Simulation summary

Ga3PSb2 [Imm2], -3.6% biaxial strain in the (010) plane / r2SCAN (remark: without LO-TO splitting) / highest optical phonon frequency at Γ: 363 cm⁻¹